Calculated properties

formula & space group & case & functional & remark & result \\
\hline
ζ′-Au5Sn & - & - & GGA-PBEsol & - & density of states within about 0.4 eV of the Fermi level 0.275 states/eV per atom \\
La-Cu-In compound LaCuIn3 & Fmm2, No. 42 & - & r2SCAN+SOC & - & density of states within about 0.4 eV of the Fermi level 0.320 states/eV per atom \\
Pb2Ge3Si3 & Pm, No. 6 & - & r2SCAN+SOC & - & density of states within about 0.4 eV of the Fermi level 0.091 states/eV per atom \\
V4SeS7 & R3m & - & rVV10 & - & density of states within about 0.4 eV of the Fermi level 0.623 states/eV per atom; spin polarisation near the Fermi level 8.61 %; shear modulus (Hill average) 23.09 GPa; Young's modulus (Hill average) 58.64 GPa; highest zone-centre vibration of the computed cell 394.9 cm⁻¹; largest spin moment on one atom 0.672 μB \\
PbNbP2O8 & C2/m, No. 12 & - & HSE & doubtful: a missing or small moment may come from starting with too little spin, or none & density of states within about 0.4 eV of the Fermi level 0.173 states/eV per atom \\
MnVCo6Ga4 & C2/m & - & GGA-PBEsol & - & density of states within about 0.4 eV of the Fermi level 0.643 states/eV per atom; spin polarisation near the Fermi level 30.58 %; shear modulus (Hill average) 83.88 GPa; Young's modulus (Hill average) 221.8 GPa; highest zone-centre vibration of the computed cell 300.8 cm⁻¹; largest spin moment on one atom 2.893 μB \\
Zr2CrFe3 & R-3m & - & r²SCAN & not the ground state; doubtful & density of states within about 0.4 eV of the Fermi level 0.992 states/eV per atom; spin polarisation near the Fermi level -4.34 %; highest zone-centre vibration of the computed cell 316.7 cm⁻¹; largest spin moment on one atom 2.505 μB \\
tantalum titanium nitride TaTi2N3 & P6_3mc, No. 186 & at the lattice parameters of TaW2N3 & MS1 & - & density of states within about 0.4 eV of the Fermi level 0.464 states/eV per atom; spin polarisation near the Fermi level -2.03 %; largest spin moment on one atom 0.433 μB \\
zinc cobalt nitride Zn2Co2N & P4/mmm, No. 123 & - & HSE & - & density of states within about 0.4 eV of the Fermi level 0.215 states/eV per atom; spin polarisation near the Fermi level -26.35 %; largest spin moment on one atom 1.181 μB \\
CaCo2B2N & I4/mmm & - & WC & - & density of states within about 0.4 eV of the Fermi level 0.683 states/eV per atom; spin polarisation near the Fermi level -21.65 %; largest spin moment on one atom 0.235 μB \\
Sc-Pb compound Sc2Pb & P6_3/mmc, No. 194 & - & GGA-PBEsol & - & density of states within about 0.4 eV of the Fermi level 1.332 states/eV per atom \\
Ru-Pt compound RuPt & P4/mmm, No. 123 & - & GGA-PBEsol & - & density of states within about 0.4 eV of the Fermi level 1.313 states/eV per atom; shear modulus (Hill average) 168.8 GPa; Young's modulus (Hill average) 430.6 GPa; highest zone-centre vibration of the computed cell 210.9 cm⁻¹; energy of mixing from Pt and Ru in the Fm-3m structure 14.96 meV/atom; Poisson's ratio (Hill average) 0.276 \\
barium cobalt germanide Ba2CoGe & Cm, No. 8 & - & GGA-PBEsol & - & density of states within about 0.4 eV of the Fermi level 1.098 states/eV per atom; spin polarisation near the Fermi level -6.81 %; highest zone-centre vibration of the computed cell 217.8 cm⁻¹ \\
Sc-Co-Ir-Sn compound Sc3CoIrSn & I4/mmm, No. 139 & - & r²SCAN & doubtful: it relaxed to a cell whose proportions differ from the given one's by over 8% & density of states within about 0.4 eV of the Fermi level 0.351 states/eV per atom; spin polarisation near the Fermi level 20.23 %; shear modulus (Hill average) 49.97 GPa; Young's modulus (Hill average) 129.8 GPa; highest zone-centre vibration of the computed cell 305.6 cm⁻¹; largest spin moment on one atom 1.630 μB \\
tantalum nickel silicide TaNi2Si2 & Fmmm, No. 69 & - & r²SCAN & - & density of states within about 0.4 eV of the Fermi level 0.484 states/eV per atom; highest zone-centre vibration of the computed cell 560.8 cm⁻¹ \\
Lu10CuAu & I4/mmm & +2.4% uniaxial strain along [001], other dimensions held & GGA-PBEsol & - & density of states within about 0.4 eV of the Fermi level 1.259 states/eV per atom; energy relative to the unstrained cell 3.414 meV/atom; uniaxial stress, positive in tension 1.866 GPa \\
V-Mo-Mn compound V2MoMn & P4/mmm, No. 123 & - & HISS & - & density of states within about 0.4 eV of the Fermi level 0.498 states/eV per atom \\
vanadium selenide V2Se & P4/nmm, No. 129 & - & HSE06+D3(BJ) & - & density of states within about 0.4 eV of the Fermi level 0.482 states/eV per atom \\
Sn3SiGe3C3 & Cm, No. 8 & - & GGA-PBEsol & - & density of states within about 0.4 eV of the Fermi level 0.202 states/eV per atom; highest zone-centre vibration of the computed cell 673.5 cm⁻¹ \\
ZrCu2SiGe & Cmcm, No. 63 & - & r²SCAN & - & density of states within about 0.4 eV of the Fermi level 0.265 states/eV per atom; highest zone-centre vibration of the computed cell 443.6 cm⁻¹; energy of mixing from ZrCu2Si2 and ZrCu2Ge2 in the I4/mmm structure 4.849 meV/atom \\
ZrTiN2 & C2/m & - & r2SCAN-L & - & density of states within about 0.4 eV of the Fermi level 0.456 states/eV per atom \\
Pd-Pt-Zn compound PdPtZn10 & C2/m, No. 12 & - & r²SCAN & - & density of states within about 0.4 eV of the Fermi level 0.233 states/eV per atom; highest zone-centre vibration of the computed cell 213.3 cm⁻¹; energy of mixing from PdZn5 and PtZn5 in the Cmmm structure -0.027 meV/atom \\
Sn3GeTe4 & P3m1 & - & rVV10 & - & density of states within about 0.4 eV of the Fermi level 0.140 states/eV per atom; highest zone-centre vibration of the computed cell 162.1 cm⁻¹; energy of mixing from GeTe and SnTe in the P3m1 structure 4.584 meV/atom \\
titanium mononitride (TiN) & Cmcm, No. 63 & at the lattice parameters of MoN & HSE & - & density of states within about 0.4 eV of the Fermi level 0.442 states/eV per atom \\
Nb-V-Pd compound NbV3Pd8 & C2/m, No. 12 & - & LDA (VWN) & - & density of states within about 0.4 eV of the Fermi level 0.794 states/eV per atom \\
Sn4Te4SeS & P2/m, No. 10 & - & r2SCAN+rVV10 & - & density of states within about 0.4 eV of the Fermi level 0.420 states/eV per atom; highest zone-centre vibration of the computed cell 181.7 cm⁻¹; energy of mixing from Sn2Te2Se and Sn2Te2S in the R-3m structure 2.209 meV/atom \\
Sc-Mo-Al compound Sc2MoAl3 & R-3m, No. 166 & - & SCAN & - & density of states within about 0.4 eV of the Fermi level 0.680 states/eV per atom \\
tantalum zirconium titanium silicide Ta2ZrTiSi2 & C2/m, No. 12 & - & vdW-DF2 & - & density of states within about 0.4 eV of the Fermi level 0.679 states/eV per atom \\
chromium hafnium arsenide CrHfAs2 & P-3m1, No. 164 & -1% isotropic strain within the (0001) plane & r2SCAN+SOC & - & density of states within about 0.4 eV of the Fermi level 0.403 states/eV per atom; largest spin moment on one atom 3.240 μB; largest orbital moment on one atom, in size 0.019 μB \\
Hf-Nb-Ru compound Hf3Nb5Ru4 & I4/mmm, No. 139 & [001] axis strained uniaxially by +2% & HSE & - & density of states within about 0.4 eV of the Fermi level 0.438 states/eV per atom \\
Ni-Rh-Al compound NiRhAl3 & Cmcm, No. 63 & - & HSE & - & density of states within about 0.4 eV of the Fermi level 0.259 states/eV per atom; shear modulus (Hill average) 48.80 GPa; Young's modulus (Hill average) 133.2 GPa; highest zone-centre vibration of the computed cell 396.2 cm⁻¹; energy of mixing from Ni2Al3 and Rh2Al3 in the I4/mmm structure 11.15 meV/atom; Poisson's ratio (Hill average) 0.365 \\
zirconium gallium iron nitride Zr6Ga2FeN3 & C2/m, No. 12 & - & HSEsol & - & density of states within about 0.4 eV of the Fermi level 0.308 states/eV per atom; spin polarisation near the Fermi level 10.92 %; largest spin moment on one atom 2.974 μB \\